First-principles data

[DFT (PBEsol)] P at the Σ7 symmetric tilt grain boundary with [0001] tilt axis and (21-30) boundary plane in hcp Ru, one solute per 0.61 nm² of boundary area (remark: the same calculation in r2SCAN missed its lab check): segregation energy at the most stable site, relative to a substitutional site in bulk Ru (negative = favorable segregation) = -2.19 eV